ordered ZnSe₀.₅S₀.₅ in P-4m2, 2 + 2 superlattice; r²SCAN; κ_L perpendicular to c at room temperature 17.21 W/(m·K); lattice thermal conductivity in the c direction at room temperature 14.45 W/(m·K); lattice thermal conductivity (κ_xx + κ_yy + κ_zz)/3 at room temperature with one isotope per element 17.06 W/(m·K)
KZnP in P4/nmm; r²SCAN (remark: doubtful: two programs disagree under PBEsol); κ_L perpendicular to c at room temperature 5.128 W/(m·K); lattice thermal conductivity in the c direction at room temperature 1.372 W/(m·K)
SrIn₂P₂ in P6₃/mmc; r²SCAN (remark: doubtful); κ_L perpendicular to c at room temperature 8.501 W/(m·K)
Sc2GaAl2N5 in R-3m; GGA-PBEsol (remark: doubtful); κ_L perpendicular to c at room temperature 11.96 W/(m·K)